a-SiN:H ([H] = 20 at.%, cell composition Si44N62H26), one CO molecule, at one cell's bottleneck, in a ring of 9 Si and 9 N atoms, centred 1.87 Å from the nearest atom of the undisturbed glass, closest contact C to H 1.84 Å
functional: r²SCAN on r²SCAN+rVV10 geometries
remark: not checked against measurements; the glass is a bond-switching model; for the intact gas, which may also react with the glass
overall permeation barrier along the optimal minimum-energy path (MEP) through the glass, referenced to the isolated gas species: 1.24 eV
E_TS − E_min for diffusion (TS: highest point of the easiest path through the glass, min: lowest-energy site): 1.45 eV